[SOGGA11] Sr2Pt3AgSn4 in P-4m2: DOS near EF (about ±0.4 eV) = 0.447 states/eV per atom
[PBE0@PBE] Ga3AlN4 in Cm, (010) surface, 4.7 Å film: electron affinity = 3.33 eV
[HSEsol] Co-Pt compound CoPt7 in Fm-3m: DOS near EF (about ±0.4 eV) = 0.583 states/eV per atom, electron spin polarization in an energy window around EF = -25.25 %, largest on-site spin moment = 2.511 μB
[PBEsol] scandium vanadium aluminum oxide (ScV2AlO6) in R3, germanium on the aluminum site (Ge_Al), 1 of 4 replaced: DOS near EF (about ±0.4 eV) = 0.453 states/eV per atom, electron spin polarization in an energy window around EF = 97.96 %, net spin magnetization integrated over the cell = 17 μB, largest on-site spin moment = 1.695 μB
[r2SCAN+D3(BJ)] Ti2Sn3SSe9 in Cm, 2D sheet, layer number N = 1 (remark: doubtful: it includes the strain energy of another functional's geometry): ΔHf = -0.64 eV/atom
[PBEsol] Ti2CoCu in Fm-3m: average volume per atom = 13.3 Å³ per atom
[r2SCAN] TaNi4Ga in C2/m, (010) surface, 3.9 Å film: work function = 4.68 eV
[r2SCAN] Pb2Cd6Se5Te3 in P1, neutral selenium antisite on the lead site (Se_Pb) (next to 4 Se and 1 Te), 32-atom host supercell, chemical potentials taken from the elemental phases: E_f = 1.61 eV
[r2SCAN] magnesium lanthanum hafnium oxide (MgLa2HfO6) in R-3, (11-20)-oriented surface, 8.6-Å-thick slab: VBM depth below vacuum = 5.97 eV
[LDA] Hf2SnS5Se in Cm, 2D sheet, N = 2 layers (remark: doubtful): VBM depth below vacuum = 6.43 eV
[PET-MAD-S 1.6 (machine-learned potential)] Hf-Mo-Zn compound Hf2MoZn2 in Cmmm: lowest Γ-point phonon frequency excluding acoustic modes (imaginary reported as negative) = 51.25 cm^-1
[PBEsol] CoPTe in P213: elastic modulus C44 = 82.64 GPa, Poisson's ratio (Hill) = 0.210, polycrystalline P-wave velocity = 6.067 km s⁻¹, aggregate shear-wave velocity VS = 3.675 km s⁻¹, θD^el = 480.2 K